Si9C6N4 [Cm]; DFT-PBE; D<sub>calc</sub>: 3.11 g cm⁻³; formation energy ΔE<sub>cp</sub> relative to the most competing phases: 35 meV/atom; atomisation energy per atom: 6.24 eV atom⁻¹
CdCrO<sub>7</sub>S [P2<sub>1</sub>]; DFT-r2SCAN; volume: 15.7 Å³/atom